First-principles data

1. LiSi$_{2}$N$_{3}$ [Cc]: r2SCAN meta-GGA volume per atom 10 Å3/atom
2. SnCdF$_{4}$ [C2/c]: DFT (PBEsol) volume per atom 15 Å3/atom
3. Zn$_{2}$CdO$_{3}$ [Cmc2$_{1}$]: r2SCAN+rVV10 volume per atom 13 Å3/atom
4. Al$_{2}$ReWB$_{2}$ [Amm2]: r2SCAN meta-GGA volume per atom 11 Å3/atom
5. Ti$_{33}$N$_{38}$ [P4/mmm]: r2SCAN meta-GGA volume per atom 11 Å3/atom
6. Al$_{4}$La$_{7}$CsGe$_{4}$As$_{2}$Te$_{2}$ [R$\bar{3}$m]: r2SCAN+rVV10 volume per atom 28 Å3/atom
7. ScLaSi$_{2}$B$_{2}$O$_{10}$ [Pc]: r2SCAN meta-GGA volume per atom 11 Å3/atom
8. Al$_{2}$Ag$_{3}$C [P6$_{3}$/mmc]: r2SCAN meta-GGA volume per atom 15 Å3/atom
9. V$_{4}$Al$_{3}$NiO$_{16}$ [P$\bar{1}$]: r2SCAN+U volume per atom 11 Å3/atom
10. GeSi$_{2}$N$_{4}$ [Pm]: r2SCAN meta-GGA volume per atom 11 Å3/atom
11. Ti2WC3 [P63/mmc], no spin: r2SCAN meta-GGA volume per atom 10 Å3/atom
12. Ni$_{16}$Ge$_{15}$Bi [Pm]: r2SCAN meta-GGA volume per atom 14 Å3/atom